Simulation summary

low-density a-InGaZnO4 (ρ = 5.53 g/cm³), H atom (neighbours In at 1.72 Å (which has 4 O); nearest O at 2.66 and 2.71 Å) at interstitial H (charge -1; as H on metal; nearest metals In at 1.7 Å, Ga at 2.9 Å, In at 2.9 Å, Ga at 3.4 Å and Ga at 3.5 Å) | LAK on r²SCAN geometries (remark: such values missed their lab check, which had only other elements; a learned potential made the glass; usually not the lowest form at this charge; includes a lasting rearrangement of the glass) | ²H quadrupolar coupling constant (C_Q) 0.065 MHz | EFG asymmetry parameter η 0.02